DFT results

crystal  symmetry  system  method  PBEsol phonon thermal conductivity in the c direction at room temperature from the Boltzmann transport equation [W m-1 K-1]
cubic CePd6O8  Fm-3m  temperature: 300  DFT (PBEsol)  31.84